Compound	Space group	System	Method	Remark	Result
CoB	I41/amd	+1% biaxial strain in the (001) plane, other dimensions held	DFT (PBEsol)	-	DOS near E_F (about ±0.2 eV) 0.728 states/eV per atom; elastic strain energy 3.289 meV per atom; mean biaxial stress (tension positive) 6.640 GPa
Pb2Cd2S3Se	Pmm2	-	DFT (PBEsol)	-	computed VBM–CBM gap 0.94 eV
tetragonal Ti-Nb-Ni compound Ti₂Nb₃Ni₅	#123	-	r²SCAN+rVV10	-	DOS near E_F (about ±0.2 eV) 0.916 states/eV per atom
triclinic C₉H₄Cl₃IO	#2	at 1.5 GPa	MN15	-	computed VBM–CBM gap 6.01 eV
cubic RaCaScPO₆	#216	-	PET-MAD-S 1.6 (machine-learned potential)	-	longitudinal wave speed c_L in a polycrystal 6.548 km/s; aggregate shear-wave velocity V_S 3.285 km/s; Debye characteristic temperature from elastic data 483.6 K
Ru4PdGa5	P4/mmm	-	PET-MAD-S 1.6 (machine-learned potential)	-	K_0 177 GPa
tetragonal Ti-Co-Al compound Ti₅Co₄Al	#123	-1% biaxial strain in the (110) plane	DFT (r2SCAN)	doubtful	DOS near E_F (about ±0.2 eV) 0.687 states/eV per atom; degree of spin polarisation around E_F 37.76 %
rhombohedral gold aluminum iron oxide Au₂AlFeO₄	#166	-	DFT (r2SCAN)	-	K_0 177 GPa
AuMnZrS4	Imma	-	DFT (PBEsol)	-	DOS near E_F (about ±0.4 eV) 0.418 states/eV per atom; degree of spin polarisation around E_F 2.34 %; largest local magnetic moment (spin contribution) 3.184 μB
orthorhombic tantalum selenide TaSe₅	#63	+0.5% biaxial strain in the (100) plane	HSEsol	-	computed VBM–CBM gap 0.00 eV
tetragonal Cr-Al compound Cr₃Al₄	#139	-2.4% biaxial strain in the (001) plane	DFT (PBEsol)	-	a-axis lattice constant 2.919 angstrom; unit cell dimension c 21.31 angstrom; volumetric mass density 4.827 g/cm3; mean NN distance 2.493 angstrom; shortest bond length from Cr to its first coordination sphere 2.396 angstrom; longest Cr–X distance (X = first-shell neighbor) 2.683 angstrom
tetragonal Sc-Mn-Al compound ScMn₂Al₄	#139	-	MACE-MPA-0 (machine-learned potential)	-	Voigt–Reuss–Hill shear modulus 67.42 GPa; Hill Young's modulus E_H 162.1 GPa; elastic stiffness constant C11 177.5 GPa; elastic stiffness constant C12 86.68 GPa; elastic stiffness constant C13 22.27 GPa; elastic stiffness constant C33 202.5 GPa